## an isolated pair of neutral Na and Cr atoms, lowest electronic state found, relative to the separate atoms
scalar-relativistic Hartree-Fock results
remark: not checked against measurements
interaction energy (1 Å apart): 60.08 eV
interaction energy (1.1 Å apart): 39.43 eV
interaction energy (1.2 Å apart): 26.15 eV
interaction energy (1.3 Å apart): 17.50 eV
interaction energy (1.4 Å apart): 11.96 eV
interaction energy (1.5 Å apart): 8.393 eV

## CNH adsorbed on Rh(111) precovered with 4.0 C per nm², 1.01 nm² cell
r2SCAN+rVV10//rev-vdW-DF2 results
remark: the same calculation in rev-vdW-DF2 missed its lab check on clean surfaces; the slab's lower magnetic state isn't used
formation energy (against CH4(g), NH3(g) and H2(g)): 1.98 eV
change in adsorption energy from the clean surface (positive if weaker): 0.32 eV